Calculated properties

monoclinic HfO2 (P21/c), Y on Hf's site next to interstitial H, charge +1, spin 1/2, about C1 symmetry, nucleus: Hf with 7 O at 2.04 to 2.23 Å, 2.14 Å from the atom with the most spin by HSE06 (remark: the isotropic part lacks core polarization) → A_iso(¹⁷⁷Hf) -18.2 MHz, axial part (A∥ − A_iso)/2 of the ¹⁷⁷Hf hyperfine tensor -0.77 MHz
OsAl (Pm-3m), tantalum diffusion via vacancies, starting from Ta on Os's site and a vacancy of Os, whose lowest pair has Ta moved to Al's site by PBEsol on r²SCAN geometries (remark: the same calculation in r2SCAN missed its lab check; an upper bound) → extrinsic diffusion activation energy (fixed vacancy concentration) 2.72 eV
wurtzite AlN with Mg on 12.5% of the cation sites and Hf on 12.5% of the cation sites, with the dopants filling whole columns along c, stress-free, Al36Mg6Hf6N48 cell, lowest unconstrained path found for polarization reversal in 48 formula units by PBEsol (remark: not checked against measurements) → activation barrier for ferroelectric switching 71.3 meV per formula unit
amorphous InGaZnO4 of low density (5.53 g/cm³), O atom (of a hydroxyl; neighbours Zn at 2.05 Å (which has 4 O), In at 2.16 Å (6 O), In at 2.57 Å (6 O); H at 0.968 Å; 0.97 Å from the defect) at interstitial H (charge +1; as a hydroxyl; nearest metals Zn at 2.4 Å, In at 2.6 Å, In at 2.7 Å, Ga at 2.9 Å and In at 3.4 Å), 1 eV broadening, energy scale calibrated to ZnO's measured peak by r²SCAN with a full core hole (remark: such values missed their lab check; a learned potential made the glass; includes a lasting rearrangement of the glass) → O K-edge absorption onset at a cross section of 0.25 Mb 533.00 eV, spectral centroid E_c of the oxygen K-edge absorption in the range 528 to 548 eV 539.29 eV, O K-edge XAS peak position (1st of 2 peaks) 535.5 eV, position of the 2nd of 2 oxygen K-edge absorption peaks 540.4 eV
indium gallium oxide (amorphous, 2 In per 1 Ga), O atom (bonded to 4 In; 3.07 Å from the defect) at interstitial H (charge -1; as H on metal; nearest metals In at 2.0 Å, In at 2.0 Å, Ga at 3.0 Å, Ga at 3.2 Å and In at 3.5 Å) by HSE06 on r²SCAN geometries (remark: such values missed their lab check; a learned potential made the glass; usually not the lowest form at this charge; includes a lasting rearrangement of the glass) → ¹⁷O quadrupolar coupling constant C_Q 2.01 MHz
zinc-blende GaAs (F-43m), Zn on Ga's site next to a vacancy of Ga, net spin 2 μB at charge 0 and 1 μB at charge -1 by HSE06 (remark: the same atoms are lower as another defect; it has rearranged away from the named sites; one vibration describes it poorly; such values missed their lab check) → Huang–Rhys factor on the q = 0 potential energy surface, starting from the q = -1 structure 37, 1D effective phonon energy ħΩ, charge 0, 0/-1 CCD 12 meV, Huang–Rhys factor on the q = -1 potential energy surface, starting from the q = 0 structure 40, 1D effective phonon energy ħΩ, charge -1, 0/-1 CCD 14 meV, emission FWHM at 0 K for electron capture in charge state 0 0.07 eV
the reaction Hf(N(CH3)2)3(NH3)* → Hf(N(CH3)2)2(NH3)* + N(CH3)2* on Hf/N-terminated HfN(100) by optB88-vdW//rev-vdW-DF2 (remark: this method puts whole depositions too far uphill) → reaction energy relative to isolated adsorbed species, without coadsorbate interactions -0.44 eV
indium zinc oxide (amorphous, 1 In per 1 Zn), O atom (bonded to 3 In and 1 Zn; 3.10 Å from the defect) at an O vacancy holding two H (charge +2; as one H on metal and a hydroxyl; the missing O was bonded to 2 In and 2 Zn; nearest metals Zn at 1.9 Å, In at 2.1 Å, Zn at 2.6 Å, In at 3.0 Å and In at 3.6 Å) by LAK on r²SCAN geometries (remark: such values missed their lab check; a learned potential made the glass; the sign means little, as η is near 1) → ¹⁷O quadrupolar coupling constant C_Q 3.35 MHz
indium zinc oxide (amorphous, 2 In per 1 Zn), O atom (bonded to 2 In and 1 Zn; to 2 In and 2 Zn without the defect; 3.13 Å from the defect) at interstitial H (charge -1; as a hydroxyl; nearest metals In at 2.4 Å, In at 2.7 Å, In at 2.7 Å, In at 3.3 Å and In at 3.4 Å) by LAK on r²SCAN geometries (remark: such values missed their lab check; a learned potential made the glass; it may ionize in a larger cell; metals trap two of the electrons, and in HSE06 such forms are almost never as stable as charge +1) → ¹⁷O quadrupolar coupling constant C_Q 2.59 MHz
3-atom antimony nucleus on clean θ-TaN(0001) (Ta-terminated), lowest form found, unreacted with the surface by PBEsol (remark: the same calculation in r2SCAN+rVV10 missed its lab check) → E_b/n relative to isolated adatoms (positive = attractive) -0.11 eV, E_detach (one atom to an isolated adatom) 0.03 eV, average binding energy per atom of the supported cluster, free-atom reference (positive = bound) 5.19 eV
Al-substituted wurtzite ZnO (cation-site fraction 4.17%) with compensating cation vacancies (cation-site fraction 2.08%), stress-free, one quasi-random Zn45Al2O48 cell by r²SCAN+rVV10 (remark: not checked against measurements) → piezoelectrically stiffened longitudinal sound velocity along the c axis 6.43 km/s
Sn_3 supported on β-Si3N4 (10-10) with 4.5 NH2 per nm² and 4.5 NH per nm², unreacted with the surface by rev-vdW-DF2 (remark: the same calculation in r2SCAN+rVV10 missed its lab check; may include a change of the surface itself) → heaped or upright form energy, taken relative to the flat-lying form 0.16 eV